Calculated properties

the ligand-exchange pathway from Ga(CH3)3 + AlCl3 to Ga(CH3)2Cl + Al(CH3)Cl2 in the gas phase was studied in ωB97M-V//ωB97X-D3(BJ) (remark: not checked against measurements), where its molar reaction enthalpy ΔrH at T = 298 K equals -13.9 kJ/mol, its ΔG of reaction at 100 °C and 1 bar equals -20.3 kJ/mol, its ΔG of reaction at 200 °C and 1 bar equals -22.0 kJ/mol, its ΔG of reaction at 300 °C and 1 bar equals -23.8 kJ/mol and its ΔG of reaction at 400 °C and 1 bar equals -25.5 kJ/mol.
the gas-phase reaction Ni(Me-amd)2 → NiH(Me-amd) + CH3NC(CH3)NCH2 (Me-amd: N,N'-dimethylacetamidinate) was studied in r2SCAN-D4//PBE0-D3(BJ) (remark: not checked against measurements; a ground state's spin is unsure), where its enthalpy change for the reaction at 298 K equals 284.0 kJ/mol.
the gas-phase ligand exchange Ir(CH2CHCHCH2)Cp + AlH3 → IrH(CH2CHCHCH2) + AlH2Cp was studied in PW6B95-D3(BJ)//ωB97X-D3(BJ) (remark: not checked against measurements), where its molar reaction enthalpy ΔrH at T = 298 K equals 153.7 kJ/mol.
Within optB88-vdW//PBE0-D3(BJ), the gas-phase reaction cyclo[CH(CH(CH3)2)CH2CH2CH(CH3)CH2CH2] → cyclo[C(CH3)CH2CH2CH(CH(CH3)2)CH2CH] + H2 (remark: not checked against measurements) is found to have an enthalpy change for the reaction at 298 K of 90.6 kJ/mol.